the gas-phase reaction Al(CH3CH(CH3)O)(C2H5)2 → Al(C2H5)2(CH3) + CH3CHO / optB88-vdW//PBE0-D3(BJ) (remark: not checked against measurements) / 298 K enthalpy of reaction: 171.6 kJ mol⁻¹
gas-phase reaction Hf(N(CH3)2)3Cp + C6H5OH → Hf(OC6H5)(N(CH3)2)2Cp + HN(CH3)2, second reactant: a molecular model of a phenolic hydroxyl; surface modeled: an oxidised carbon mask, or a resist / PBE0-D3(BJ)//ωB97X-D3(BJ) (remark: not checked against measurements) / H(products) − H(reactants) at 298 K: -82.2 kJ mol⁻¹
gas-phase reaction Ta(OtBu)5 + H2S → Ta(OtBu)4(SH) + tBuOH / ωB97M(2)//PBE0-D3(BJ) (remark: not checked against measurements) / molar enthalpy of reaction, Δ_rH_m, at 298 K: 14.7 kJ mol⁻¹
gas-phase ligand exchange Al(CH3CH(CH3)O)(CH3)2 + Zn(C2H5)2 → Al(C2H5)(CH3)2 + Zn(CH3CH(CH3)O)(C2H5) / r2SCAN-D4//ωB97X-D3(BJ) (remark: not checked against measurements) / H(products) − H(reactants) at 298 K: 74.6 kJ mol⁻¹
gas-phase abstraction Pt(CH3)2(cod) + Cl → Pt(cyclo[CH2CH2CHCHCH2CHCHCH])(CH3)2 + HCl, cod: 1,5-cyclooctadiene / r2SCAN-D4//ωB97X-D3(BJ) (remark: the same calculation in ωB97M-V missed its lab check on transition metals' reaction enthalpies) / H(products) − H(reactants) at 298 K: -77.4 kJ mol⁻¹
gas-phase reaction ZnH(NEtMe) → ZnH(NHMe) + C2H4 / r2SCAN-D4//PBE0-D3(BJ) (remark: not checked against measurements) / molar enthalpy of reaction, Δ_rH_m, at 298 K: 90.1 kJ mol⁻¹
gas-phase ligand exchange Pt(CH3)3Cp + BH3 → PtH(CH3)2Cp + BH2CH3 / PW6B95-D3(BJ)//ωB97X-D3(BJ) (remark: not checked against measurements) / H(products) − H(reactants) at 298 K: -70.4 kJ mol⁻¹
protolytic elimination of HF from HfF$_{4}$ + HCl to form HfClF$_{3}$ in the gas phase / PBE0-D3(BJ)//ωB97X-D3(BJ) (remark: the same calculation in ωB97M-V missed its lab check on transition metals' reaction enthalpies) / H(products) − H(reactants) at 298 K: 18.4 kJ mol⁻¹